the gas-phase ligand exchange Rh(cod)Cp + AlH3 → RhH(cod) + AlH2Cp (cod: 1,5-cyclooctadiene) was studied in r2SCAN-D4//ωB97X-D3(BJ) (remark: not checked against measurements; one step's saddle wasn't found in DFT), where its singlet TS enthalpy at 298 K with respect to the isolated reactants (step 1 of 2) equals -3.4 kJ mol⁻¹.
Within rev-vdW-DF2, the band of the Si-Ge stretch of GeH3 bonded to Si (mixed with the motion of the slab's own bonds; 2 modes per cell) at the reacting site after the step Ge2H6(g) → GeH3* + GeH3* (at the two atoms of one dimer (bare Si and bare Si)) on (2×1) Si(001) with H termination everywhere else (cell covering 2.4 square nanometres) (remark: the product may have lower forms) is found to have a mean length of the bonds involved in the stretch of 2.390 Å.
The reaction Ru(EtCp)2 → C14H17Ru* + H* (by C-H scission, on the surface's metal atoms; Ru(EtCp)2 = bis(ethylcyclopentadienyl)ruthenium) at a full inhibitor layer of butanal (bound by butanal → C4H7O* + ½ H2; 5.6 per nm²), less one molecule per cell, on clean TiN(100) (surface cell area 1.78 nm², p = 10 Pa) was studied in transition-state theory on r2SCAN+rVV10 (remark: not checked against measurements; a higher saddle may lie on the way; an unconfirmed saddle; with estimated vibrations), where its activation energy for reaction out of the adsorbed state from the Arrhenius equation at 250 °C equals 2.07 eV, its lg(A/s⁻¹) for the forward reaction of the adsorbed reactant, T = 250 °C equals 13.5, its log10 k_fwd (k_fwd in s⁻¹, adsorbed reactant) at 250 °C equals -6.4 and its lg of the reactive collision probability at the surface at 250 °C equals -19.8.
An O atom (bonded to 3 In and 1 Zn; to 2 In and 1 Zn without the defect; 3.26 Å from the defect) at an O vacancy holding two H (charge 0; as two H on metals; the missing O was bonded to 3 In and 1 Zn; nearest metals In at 2.1 Å, In at 2.2 Å, Zn at 2.3 Å, In at 3.1 Å and In at 3.2 Å) in amorphous InGaZnO_x (In/Ga/Zn molar ratio 10/1/1) was studied in LAK on r2SCAN geometries (remark: such values missed their lab check; a learned potential made the glass), where its ¹⁷O C_Q equals 2.31 MHz.
An In atom (bonded to 6 O; 3.78 Å from the defect) at interstitial H (charge -1; as a hydroxyl; nearest metals Ga at 2.4 Å, Ga at 2.5 Å, Zn at 2.8 Å, Ga at 2.9 Å and Ga at 3.1 Å) in glassy InGaZnO₄ was studied in r2SCAN (remark: not checked against measurements; a learned potential made the glass; metals trap two of the electrons, and in HSE06 such forms are almost never as stable as charge +1; without the cell's charged background, about 0.2 eV higher per unit of positive charge; with the core hole its sign may differ), where its In 1s XPS binding energy shift (initial-state approximation) referenced to the mean of all In sites in the defect-free film equals 0.12 eV and its ΔE_B(In 1s, initial state) with respect to the same site in the defect-free cell equals 0.07 eV.
Within PBEsol on rescaled r2SCAN geometries, interstitial P in TiAl [P4/mmm] (most stable site, P next to 4 Ti and 2 Al, P taken from P2 gas) (remark: not checked against measurements; run without spin, though r2SCAN would give the crystal moments) is found to have a dissolution energy neglecting zero-point vibrations of -0.45 eV and a ZPE-corrected solution energy (ZPE from r2SCAN) of -0.39 eV.
A C atom (in CO; bonded to O, and to Cu of the surface) of reacted Cr(CO)6 (split into C5CrO5 (on Cu) and CO (on Cu)) on bare Cu(111) slab (adsorbate coverage of 1.14 per nm²) was studied in PBEsol ΔSCF on r2SCAN+rVV10 geometries (remark: its lab check passed, but had no case like this; other products may be lower), where its C 1s binding energy (referenced to the Fermi level, calibrated to one measured line) equals 286.21 eV.
An O atom (bonded to 2 In and 1 Ga; 2.82 Å from the defect) at an O vacancy (charge 0; the missing O was bonded to 1 In and 2 Ga; nearest metals Ga at 1.4 Å, Ga at 1.7 Å, In at 2.3 Å, Ga at 3.5 Å and Zn at 3.6 Å) in amorphous In-Ga-Zn oxide (In:Ga:Zn = 2:3:1) was studied in r2SCAN (remark: such values missed their lab check; a learned potential made the glass), where its ¹⁷O C_Q equals 4.76 MHz and its electric field gradient asymmetry parameter equals 0.66.
rhombohedral Ti₈C₅ [R-3m] (at the r2SCAN equilibrium geometry) was studied in r2SCAN + Boltzmann transport with a constant mean free path (remark: not checked against measurements), where its Δρ_⊥/ρ_0 (orbital, averaged over three axes, Bλ = 100 T·nm) equals 4.8 %, its Δρ_⊥/ρ_0 (orbital, averaged over three axes, Bλ = 1000 T·nm) equals 100 %, its orbital Δρ/ρ (B ∥ I, three-axis average, Bℓ = 100 T nm) equals 2.4 % and its orbital Δρ/ρ (B ∥ I, three-axis average, Bℓ = 1000 T nm) equals 41 %.
gaseous InMe(NMe3) (name: methyl(trimethylamine)indium) was studied in ωB97M-V//ωB97X-D3(BJ) (remark: not checked against measurements), where its vertical ionisation energy (VIE) equals 6.70 eV and its adiabatic ionisation potential (AIP) equals 6.41 eV.
the electron-induced loss of a singly charged bromine cation from gas-phase MoClBr₂ leaving neutral MoClBr and 2 free electrons was studied in ωB97M-V//ωB97X-D3(BJ) (remark: not checked against measurements), where its thermochemical onset at 0 K equals 14.92 eV.
H₂* + O* → OH* + H* on Mo(110) (10.7 O/nm² precoverage) (1.12 nm² of surface per periodic cell) was studied in harmonic transition-state theory on RPBE//rev-vdW-DF2 (remark: the layer has a lower arrangement that the search missed; the layer rearranges into a higher form than its reference, and a lower one may exist), where its log10 of the forward reaction rate per site in s⁻¹ at unit coverages and 200 °C equals -2.8, its log10 of the forward reaction rate per site in s⁻¹ at unit coverages and 300 °C equals -0.1 and its log10 of the forward reaction rate per site in s⁻¹ at unit coverages and 400 °C equals 1.8.
The reaction Si-H* + BCl3 → Si-Cl* + BHCl2 on Si₀.₅Ge₀.₅(100)-(2×1) with the dangling bond of each dimer atom saturated by one H (surface cell area 1.22 nm², p = 10 Pa) was studied in transition-state theory on r2SCAN+rVV10 (remark: this method missed its lab check on sticking probabilities; one random arrangement of the alloy; with estimated vibrations), where its lg(A/s⁻¹) for the forward reaction of the adsorbed reactant, T = 250 °C equals 11.6 and its log10 k_fwd (k_fwd in s⁻¹, adsorbed reactant) at 250 °C equals 5.8.
Within HSE06 on r2SCAN+rVV10 geometries, the tetragonal P42/nmc phase of ZrO₂ with 12.5% Ce on cation sites, the dopants filling neighbouring cation planes one after another, planes normal to the polar phase's c axis (Zr₂₈Ce₄O₆₄ supercell, zero stress) (remark: not checked against measurements) is found to have a HOMO offset relative to the polar orthorhombic Pca2_1 phase, with levels aligned at the anions of -0.18 eV and a conduction-band-minimum shift from the polar Pca21 phase's value, anion-aligned of 0.01 eV.
SiH2(NHtBu)2 adsorbed on bare rutile SnO2(110) (coverage 0.58 per nm², reacted: split into SiC8H21N2 (on O) and H (on O), 1 Si-H and 1 N-H bonds opened and 1 N-H bond formed) was studied in rev-vdW-DF2//r2SCAN+rVV10 (remark: not checked against measurements; electrons probably enter the slab's conduction band, so it's sensitive to the cell and method; depends on the slab's thickness; other products may be lower), where its adsorption energy of the reacted state relative to the gas-phase molecule (negative if exothermic) equals -4.69 eV.
Within ωB97M-V//ωB97X-D3(BJ), gaseous SiOCl(OH) (name: chloro(hydroxo)oxosilicon) (remark: not checked against measurements) is found to have a vertical ionisation energy (VIE) of 11.11 eV, an adiabatic ionisation potential (AIP) of 10.49 eV, a vertical first electron affinity of 0.06 eV, an AEA of 1.15 eV and a vertical electron detachment energy of the anion of 2.54 eV.
the gas-phase dissociative electron attachment e⁻ + Si(OH)3(OMe) → Si(OH)3⁻ + OCH3 was studied in r2SCAN-D4//ωB97X-D3(BJ) (remark: not checked against measurements), where its thermochemical onset at 0 K equals 3.84 eV.
Within transition-state theory on HSE06-D3(BJ)//r2SCAN+rVV10, the reaction aniline → NHPh* + H* (by N-H scission) on Cu2O(100) with 5.6 bridging OH per nm² (a model of copper's native oxide) (1.43 nm² cell, gas at 10 Pa) (remark: r2SCAN+rVV10 missed its lab check on sticking probabilities; with estimated vibrations) is found to have a log10 k_fwd (k_fwd in s⁻¹, adsorbed reactant) at 250 °C of 4.8.
Within transition-state theory on optB88-vdW//r2SCAN+rVV10, the reaction HfI4 → HfI3* + I* on amorphous WO₃ with an OH density of 4.1 nm⁻², as a model of native W oxide (surface cell area 1.46 nm², p = 10 Pa) (remark: r2SCAN+rVV10 missed its lab check on sticking probabilities; from a constrained structure, not a true saddle; one patch of a glass that a learned potential made; the product can fall back, so it assumes a further step that takes 1 s; with estimated vibrations) is found to have a common logarithm of the net per-site reaction rate in s⁻¹ at 150 °C, competition from other reactions ignored of -0.2, a common logarithm of the net per-site reaction rate in s⁻¹ at 250 °C, competition from other reactions ignored of -2.1, a common logarithm of the net per-site reaction rate in s⁻¹ at 350 °C, competition from other reactions ignored of -4.2 and a common logarithm of the net per-site reaction rate in s⁻¹ at 450 °C, competition from other reactions ignored of -5.6.
the gas-phase dissociative ionization e⁻ + MoCp(CO) → Mo(CO) + Cp⁺ + 2 e⁻ was studied in r2SCAN-D4//ωB97X-D3(BJ) (remark: not checked against measurements; a ground state's spin is unsure), where its thermochemical onset at 0 K equals 12.04 eV.
Within harmonic transition-state theory on RPBE//rev-vdW-DF2, the conversion of adsorbed TiCl₄ and adsorbed SiH₃ into adsorbed TiCl₃ and adsorbed SiH₃Cl on Si-terminated C54-TiSi₂(111) (remark: further bonds break past the saddle) is found to have a log10 of the forward reaction rate per site in s⁻¹ at unit coverages and 200 °C of 8.9, a log10 of the forward reaction rate per site in s⁻¹ at unit coverages and 300 °C of 9.4 and a log10 of the forward reaction rate per site in s⁻¹ at unit coverages and 400 °C of 9.8.
Within PBE0-D3(BJ)//ωB97X-D3(BJ), gaseous TiH3⁻ (triplet, anion of: titanium trihydride) (remark: the singlet is spin-contaminated, so the true gap is probably about twice this) is found to have a ΔE(triplet → singlet) excluding zero-point energy of 0.31 eV.
Within r2SCAN+rVV10, the reaction Ge-S + H2O → Ge-OH + H-S of one molecule with one Ge-S bond in GeS₂ with an amorphous structure (IS, molecule beside a single 2.15 Å bond chosen for low E_TS, 3 S around the attacked Ge and 2 Ge around the leaving S, whose other bond lies at 105° to this one) (remark: a learned potential made the glass) is found to have a Bader charge on the attacked Ge atom of 1.58 e, a Bader charge of the leaving sulfur of -0.68 e, a Bader charge of the oxygen from the molecule of -1.29 e and a partial charge (Bader) on the transferred H of 0.66 e.
Within rev-vdW-DF2, an ordered monolayer of the alkyne C14H26 (R-C≡CH → RCC* + ½ H2, R = dodecyl) on adsorbate-free W(110) surface (remark: not checked against measurements; a small difference, which magnifies errors) is found to have a ΔE per added molecule (3.54 → 4.04 molecules/nm², ΔE < 0 favorable) of -3.7 eV and a ΔE per added molecule (4.04 → 4.72 molecules/nm², ΔE < 0 favorable) of -4.4 eV.
Liᵢ in diamond-cubic germanium [Fd-3m] (charge state +1, free-carrier scattering neglected, defect concentration 1 × 10²⁰ cm⁻³) was studied in HSE06 (partly with r2SCAN force constants) + T-matrix and Boltzmann transport (remark: the same calculation in r2SCAN missed its lab check on dopants that give free carriers), where its mean inverse phonon lifetime at 0.5 THz from defect-induced force-constant changes alone equals 0.00094 ns⁻¹, its mean inverse phonon lifetime at 1 THz from defect-induced force-constant changes alone equals 0.021 ns⁻¹, its mean inverse phonon lifetime at 1.5 THz from defect-induced force-constant changes alone equals 0.17 ns⁻¹, its mean inverse phonon lifetime at 2 THz from defect-induced force-constant changes alone equals 3.3 ns⁻¹, its mean inverse phonon lifetime at 3 THz from defect-induced force-constant changes alone equals 20 ns⁻¹ and its mean inverse phonon lifetime at 4 THz from defect-induced force-constant changes alone equals 24 ns⁻¹.
Interstitial Ar in 3C-SiC [F-43m] (in the lowest form on its migration path) was studied in r2SCAN (remark: not checked against measurements), where its Ω_rel at q = 0 equals 19.4 Å^3.
Within r2SCAN, Ca and Sn co-doped wurtzite AlN (4.17% and 4.17% of cation sites, respectively) (cell and ions relaxed to zero stress, one Al₄₄Ca₂Sn₂N₄₈ SQS cell, single ferroelectric domain) (remark: not checked against measurements) is found to have a stress-form piezoelectric constant (e33) of 1.50 C/m², a stress-form piezoelectric constant (e31) of -0.58 C/m², a stress-form piezoelectric constant (e15) of -0.33 C/m² and a piezoelectric stress constant e31,f of a clamped thin film of -1.05 C/m².
Within ωB97M-V//ωB97X-D3(BJ), the loss of H⁻ from AsO₂H on gas-phase electron attachment to leave neutral AsO₂ (remark: not checked against measurements) is found to have a thermochemical onset at 0 K of 1.66 eV.
A surface O atom (bonded to 2 Ir, and to Ta of the adsorbate; 0.5 Å above the adsorbate-free surface's top heavy atom) beside reacted Ta(NMe2)5 (split into C10H28N5Ta (on Ir and O) and 2 × H (on Ir)) on O-covered Ir(111) (0.25 ML, fcc sites, 2×2) (adsorbate coverage of 0.98 per nm²) was studied in RPBE ΔSCF on r2SCAN+rVV10 geometries (remark: its lab check passed, but had no case like this; other products may be lower), where its O 1s binding energy (referenced to the Fermi level, calibrated to one measured line) equals 529.72 eV.
Within r2SCAN+rVV10 with HSE06 band edges, S on Te's site in 2H-MoTe2 [P63/mmc] (with the pure elements as reservoirs) (remark: not checked against measurements) is found to have a formation energy with the Fermi level at midgap of -0.86 eV and a preferred defect charge q with the electron chemical potential at mid-gap of 0.00 e.
Within PBEsol ΔSCF on HSE06 geometries, an added Cl atom (unbonded; 0.7 Å into the amorphous SiO2 from the interface) at a regular Si-Si bond with added Cl (charge -1; 1.1 Å into the Si from the interface) in a stack of model structure 2 for the SiO₂-on-Si(001) system (remark: atoms' shifts narrowly missed their lab check; one small model of the interface; the passivant doesn't stay bonded at the defect) is found to have a Cl 2p3/2 peak position in binding energy (zero at the Si VBM, one-point experimental calibration) of 196.60 eV.
Within harmonic transition-state theory on rev-vdW-DF2, Al–Cp bond cleavage in CpAl(N(CH₃)₂)2* yielding Al(N(CH₃)₂)2* and surface-bound Cp on the Al/Sc termination of Al₃Sc(111) (remark: this method missed its lab check on barriers) is found to have a log10 k_fwd (s⁻¹) at 200 °C of 11.5, a log10 k_fwd (s⁻¹) at 300 °C of 12.0, a log10 k_fwd (s⁻¹) at 400 °C of 12.3, a log10 of the reverse rate constant in s⁻¹ at 300 °C, per site at unit coverages of 2.5 and a log10 of the reactive sticking probability at 300 °C of 0.0.